Computed values

| formula | case | method | remark | result |
|---|---|---|---|---|
| amorphous InGaZnO4 film surface with an areal OH density of 6.9/nm² | reaction O-H* + Ru(EtCp)2 → O-Ru(EtCp)* + EtCpH (Ru(EtCp)2 = bis(ethylcyclopentadienyl)ruthenium) at a full inhibitor layer of butanethiol (bound by BuSH + OH* → C4H9S* + H2O; 5.2 per nm²), less one molecule per cell,, 1.16 nm² cell | r2SCAN+rVV10 | not checked against measurements; one patch of a glass that a learned potential made; the reference layer relaxed to a lower form; the slab has a lower form | reaction energy (from the separated reactants to the separated products) 2.32 eV |
| reaction Ir(Me-amd)* → Ir* + Me-amd* on Si-terminated IrSi(011) (axes b < a < c) | Me-amd: N,N'-dimethylacetamidinate | r2SCAN+rVV10//rev-vdW-DF2 | this method puts whole depositions too far uphill | reaction energy (each species adsorbed separately) 0.40 eV |